Simulation summary

A C atom (in C9H15Pt; bonded to 3 H and Pt; C-Pt 2.04 Å; one of 2 alike) of the adsorbed product of the step Pt(MeCp)Me3 → C9H15Pt* + H* (Pt(MeCp)Me3 dissociates at a C-H bond of the ring's methyl) on clean Ir(111) (surface coverage 0.98 nm⁻²) was studied in RPBE ΔSCF on r2SCAN+rVV10 geometries (remark: not checked against measurements; the product may have lower forms; a charge-transfer final state, so the main line may lie higher), where its ΔEB(C 1s) relative to C bound to 3 H and Pt in Pt(MeCp)Me3 vapor, vacuum-referenced by adding the adsorbate-free surface's work function equals 0.25 eV.

A C atom (bonded to 4 Si at 1.88 to 1.89 Å; 0.3 Å into the 4H-SiC from the interface) in a stack of SiO₂ layer on the 4H-SiC(1-100) surface was studied in r2SCAN ΔSCF on HSE06 geometries (remark: atoms' shifts narrowly missed their lab check; one small model of the interface), where its C 1s BE shift (reference: mean peak position inside the 4H-SiC) equals 0.26 eV.

A C atom (in C2H6N; bonded to 3 H and N; one of 2 alike) of reacted Hf(NMe2)4 (split into C6H18HfN3 (on Mo and O) and C2H6N (on Mo)) on Mo(110)-(2×1) with 0.5 ML of O in threefold hollow sites (surface coverage 0.89 nm⁻²) was studied in RPBE ΔSCF on r2SCAN+rVV10 geometries (remark: not checked against measurements; other products may be lower), where its chemical shift of the carbon 1s binding energy relative to C with 3 H and one N as neighbours in TDMAH vapour, with the surface's pre-adsorption work function added equals -0.79 eV.

Within PBEsol ΔSCF on r2SCAN+rVV10 geometries, a C atom (bonded to 3 H and N; one of 2 alike) of intact adsorbed SiMe3(NMe2) on hydroxylated monoclinic ZrO₂(-111) surface (4.5 bridging OH/nm²) (surface coverage 0.75 nm⁻²) (remark: not checked against measurements; a bond of the surface opens) is found to have a C 1s BE shift referenced to C attached to 3 H and one N in TMSDMA vapor of -1.15 eV.

Within PBEsol ΔSCF on r2SCAN+rVV10 geometries, a C atom (bonded to 3 H and C; one of 8 alike) of intact adsorbed Ti(OiPr)4 on surface-hydroxylated (0001) α-Al₂O₃ (areal density of bridging OH = 15.3 nm⁻²) (surface coverage 0.73 nm⁻²) (remark: not checked against measurements) is found to have a core-level C 1s binding-energy shift (relative to C bonded to 3 H and C in gaseous Ti(OiPr)4) of -0.62 eV.

A C atom (in C2H4; bonded to 2 H and C, and to Si of the surface) of reacted C2H4 (inserted into a surface Si-O bond) on amorphous SiO2 with 4.1 OH per nm² (coverage 0.69 per nm²) was studied in PBEsol ΔSCF on r2SCAN+rVV10 geometries (remark: not checked against measurements; one small patch, and a learned potential made the glass; the surface is metastable, as it has a lower form; other products may be lower), where its C 1s binding energy shift relative to C bonded to 2 H and C in gas-phase C₂H₄ equals -0.47 eV.

Within PBEsol ΔSCF on r2SCAN+rVV10 geometries, a C atom (bonded to 3 H and Si; C-Si 1.86 Å; one of 5 alike) of intact adsorbed SiMe3(NHSiMe3) on clean a-InGaZnO₄ slab (surface coverage 0.86 nm⁻²) (remark: not checked against measurements; one small patch, and a learned potential made the glass; a bond of the surface opens) is found to have a core-level C 1s binding-energy shift (relative to C bonded to 3 H and Si in gaseous SiMe3(NHSiMe3)) of 0.19 eV.

A C atom (bonded to 2 F, and to Ni of the surface) of intact adsorbed CF2 on NiAl(110) (clean surface) (surface coverage 1.08 nm⁻²) was studied in PBEsol ΔSCF on r2SCAN+rVV10 geometries (remark: not checked against measurements; at best metastable, as a reacted form is lower), where its ΔBE(C 1s) vs. C bonded to 2 F in gas-phase CF₂, after adding the work function Φ of the adsorbate-free surface equals -6.06 eV.

A C atom (bonded to 3 H and F) of intact adsorbed CH3F on clean Ru(0001) (surface coverage 0.99 nm⁻²) was studied in PBEsol ΔSCF on r2SCAN+rVV10 geometries (remark: not checked against measurements), where its ΔEB(C 1s) relative to C bound to 3 H and F in gaseous CH₃F, after adding the work function Φ of the adsorbate-free surface equals -1.90 eV.

Within HSE06 ΔSCF on r2SCAN+rVV10 geometries, a C atom (bonded to H, 2 C and Co; one of 5 alike) of intact adsorbed CoCp(CO)2 on hydroxylated monoclinic HfO₂(-111) surface (2.3 terminal OH/nm², 2.3 bridging OH/nm²) (surface coverage 0.76 nm⁻²) (remark: not checked against measurements; a bond of the surface opens; less sure, as electrons probably drifted into a level that the hole pulls down) is found to have a core-level C 1s binding-energy shift (relative to C bonded to H, 2 C and Co in gaseous CoCp(CO)2) of -1.05 eV.

Within r2SCAN ΔSCF on r2SCAN+rVV10 geometries, a C atom (bonded to 3 H and N; one of 2 alike) of intact adsorbed SiMe3(NMe2) on uncovered, distorted (100) face of TaN in its cubic phase (surface coverage 0.65 nm⁻²) (remark: not checked against measurements; the thin slab distorts; the surface is metastable, as it has a lower form; the slab is probably too thin, so it may be 0.4 eV off; at best metastable, as a reacted form is lower; the hole is probably overscreened in this small cell) is found to have a C 1s binding energy plus the adsorbate-free surface's work function, minus the 1s binding energy of C bonded to 3 H and one N in gas-phase Me3SiNMe2 of -0.89 eV and a final-state contribution to the C 1s core-level shift relative to C bonded to 3 H and N in gas-phase SiMe3(NMe2) (work function of the adsorbate-free surface added) of -2.25 eV.

A C atom (bonded to 3 H and Ga; one of 3 alike) of intact adsorbed GaMe3 on adsorbate-free Si(100) with buckled Si-Si dimers in a p(2×2) arrangement (surface coverage 0.85 nm⁻²) was studied in HSE06 ΔSCF on r2SCAN+rVV10 geometries (remark: not checked against measurements; at best metastable, as a reacted form is lower), where its chemical shift ΔEb of the C 1s core level relative to C with 3 H and one Ga as bonded neighbours in an isolated Ga(CH3)3 molecule equals -2.30 eV.

A C atom (bonded to 3 H and N; one of 2 alike) of intact adsorbed SiMe3(NMe2) on clean NiSi(010) (Pnma setting, b the shortest axis) (surface coverage 0.89 nm⁻²) was studied in r2SCAN ΔSCF on r2SCAN+rVV10 geometries (remark: not checked against measurements; the thin slab distorts; the surface is metastable, as it has a lower form), where its C 1s binding energy plus the adsorbate-free surface's work function, minus the 1s binding energy of C bonded to 3 H and one N in gas-phase Me3SiNMe2 equals -0.50 eV, its initial-state contribution to the C 1s core-level shift relative to C bonded to 3 H and N in gas-phase SiMe3(NMe2), with the work function of the adsorbate-free surface added equals 1.92 eV and its final-state contribution to the C 1s core-level shift relative to C bonded to 3 H and N in gas-phase SiMe3(NMe2) (work function of the adsorbate-free surface added) equals -2.42 eV.